Simulation summary

We ran ωB97M-V//ωB97X-D3(BJ) on gaseous La(iPr-fmd) (name: (N,N'-diisopropylformamidinato)lanthanum) (remark: a ground state's spin is unsure) and found that its La 6s weight in the hole orbital created by vertical ionization is 75 %, its La 5d weight in the hole orbital created by vertical ionization is 18 %, its hole-orbital weight outside the occupied free-atom shells (vertical ionization) is 7 % and its rms radius of the orbital vacated by ionization without geometry relaxation is 2.5 Å.

When a Zn atom (bonded to 4 O at 1.90 to 2.04 Å) (the higher in coupling of 2 such) in a-In–Ga–Zn–O with cation ratio In:Ga:Zn = 1:3:6 (quenched, defect-free, sample ID 1) is calculated with HSE06 on r2SCAN geometries (remark: such values missed their lab check; a learned potential made the glass), the ⁶⁷Zn quadrupole coupling constant (C_Q) is 25.0 MHz.

When wurtzite AlN with Y on 33.3% of the cation sites (stress-free, one quasi-random Al32Y16N48 cell, uniform polarization reversal through the layered hexagonal structure) is calculated with r2SCAN+rVV10 (remark: not checked against measurements), the ferroelectric switching barrier is 208.0 meV per formula unit and the energy difference between the reversed and initial states at fixed dopant positions is 1.2 meV per formula unit.

When polar o-HfO2 with 6.25% of the cations replaced by Mg and 3.12% of the O sites left vacant as compensation (fully relaxed, one Hf30Mg2O62 special quasirandom structure (SQS), single-domain, x_1 along the long axis and x_3 along P, with P referenced to fluorite) is calculated with HSE (remark: not checked against measurements), the elastic modulus C44 is 83 GPa, the elastic modulus C55 is 79 GPa and the elastic modulus C66 is 109 GPa.

When the gas-phase EI fragmentation HfCl3(NC4H8) + e⁻ → [NC4H8]⁺ (rearrangement ion) + HfCl3 + 2e⁻ (ligand: pyrrolidino) is calculated with ωB97M-V//ωB97X-D3(BJ) (remark: not checked against measurements), the thermodynamic threshold (T = 0 K) is 9.38 eV.

We ran transition-state theory on HSE06-D3(BJ)//r2SCAN+rVV10 (no better than guessing on published processes) on the initial uptake of GeH4 with no inhibitor on clean germanium (100) with p(2×2) buckled dimers versus amorphous SiO2 with OH groups at a density of 4.1 nm⁻² (P_prec = 10 Pa) (remark: r2SCAN+rVV10 missed its lab check on sticking probabilities; first steps on ideal surfaces, not a film's selectivity; one patch of a glass that a learned potential made; the limits are for a further step that takes 1 s or no time; the reference surface relaxed to a lower form; the slab has a lower form; this approach missed its lab check on selectivity; uptake on bare Ge may be too low) and found that its lower-limit uptake-rate ratio of bare germanium to SiO2 at 500 °C (log10 scale) is 7.1, its lower-limit uptake-rate ratio of bare germanium to SiO2 at 600 °C (log10 scale) is 4.9, its upper limit of log10 selectivity (ratio of uptake rates) for bare Ge over SiO2 at 500 °C is 8.5 and its upper limit of log10 selectivity (ratio of uptake rates) for bare Ge over SiO2 at 600 °C is 7.6.

We ran GGA-PBEsol on Sr4Ti3O10 (Ruddlesden-Popper) ((001) film at -3% biaxial strain, space group Cmce) (remark: not checked against measurements; the Ruddlesden-Popper cell can't hold tilts that may lower it) and found that its minimum Γ-point optical phonon wavenumber (34-atom cell, without LO/TO splitting) is 76 cm^-1 and its highest zone-centre optical phonon frequency in the 34-atom cell without LO-TO splitting is 865 cm^-1.

When an O atom (bonded to 3 In and 1 Ga; 3.55 Å from the defect) at an O vacancy holding one H (charge +1; as H on metal; the missing O was bonded to 3 In and 1 Ga; nearest metals Ga at 1.9 Å, In at 2.2 Å, In at 2.4 Å, In at 2.6 Å and Ga at 3.6 Å) in amorphous InGaZnO4 is calculated with r²SCAN (remark: such values missed their lab check; a learned potential made the glass), the oxygen-17 quadrupolar coupling C_Q is -2.05 MHz and the quadrupolar asymmetry is 0.84.

We ran r2SCAN+rVV10//rev-vdW-DF2 on the reaction CH2C(C)NC* → CH2CC* + CN* on Co/Si-terminated CoSi(100) (remark: the same calculation in rev-vdW-DF2 missed its lab check; the slab's lower magnetic state isn't used) and found that its activation energy from the adsorbed reactant is 1.12 eV.

We ran scalar-relativistic r2SCAN on an isolated pair of neutral Cs and Re atoms (lowest electronic state found, positive if the Re end is positive) and found that its dipole moment with the atoms 2.6 Å apart is -6.87 D, its dipole moment with the atoms 2.8 Å apart is -7.29 D and its dipole moment with the atoms 3 Å apart is -7.74 D.

We ran PBEsol ΔSCF on r2SCAN+rVV10 geometries on a C atom (bonded to 2 H, C and Ru, and to 2 W of the surface) of intact adsorbed (2,4-dimethylpentadienyl)(ethylcyclopentadienyl)ruthenium on bare W(110) (coverage 0.88 per nm²) (remark: not checked against measurements; partly dissociated, with a bond stretched by over 18%) and found that its core-level C 1s binding-energy shift (relative to C bonded to 2 H, C and Ru in gaseous Ru(EtCp)(dmpd), after adding the adsorbate-free surface's work function) is 0.48 eV.

When Zn(C2H5)2Cl on Ru(0001) is calculated with r2SCAN+rVV10//rev-vdW-DF2 (remark: the same calculation in rev-vdW-DF2 missed its lab check), the E_form using solid Zn and CH4, HCl and H2 gases as references is 0.43 eV.